At the DFT-r2SCAN level, Ni5B2 (Cmmm) (remark: doubtful) shows an element-resolved orbital moment for the most magnetic element of 0.024 μB.
According to DFT-r2SCAN, MnRhNiAl (Pmmm) has an element-resolved orbital moment for the most magnetic element of 0.009 μB, a Poisson's ratio (Voigt–Reuss–Hill average) of 0.292, a longitudinal wave velocity of the polycrystalline aggregate of 6.129 km s⁻¹, a transverse sound velocity vt of the polycrystalline aggregate of 3.322 km s⁻¹ and an elastic-constant Debye temperature TD of 470.3 K.